Calculated properties

At the r2SCAN level, Cd substituting for V in CV2 (space group P-3m1) (1 in 18) shows a density of states within about 0.4 eV of the Fermi level of 0.526 states/eV per atom.

At the PBEsol level, the (010) surface of ZrTaC2 (space group C2/m) (6.4 Å film) shows a density of states within about 0.2 eV of the Fermi level of 0.535 states/eV per atom.

At the PBEsol level, a phosphorus atom occupying a nitrogen lattice site in Ti3Zn3N (space group Fd-3m) (substitution level 1/4) shows a density of states within about 0.4 eV of the Fermi level of 0.708 states/eV per atom.

According to GAM, a neutral titanium-on-copper antisite defect in Ti2Ir2NiCuGa2 (space group P-4m2) (32-atom supercell, referenced to the pure elements) (remark: doubtful: it includes the strain energy of another functional's geometry) has a defect formation energy of -0.49 eV.

According to r2SCAN, Sc2AlIn3Te8 (space group C2/m) has a volume of 32.8 Å³ per atom.

According to MACE-MPA-0 (machine-learned potential), SmCo2Ge2 (space group I4/mmm) has a volume of 16.3 Å³ per atom.

At the WC level, a neutral phosphorus interstitial in BPSe4 (space group I-4) (supercell of 30 atoms) shows a computed gap between filled and empty levels of 0.000 eV.

At the r2SCAN level, the (001) SrAg2GeS4 surface (space group I222) (11.4 Å thick film) shows an ionization potential of 5.17 eV.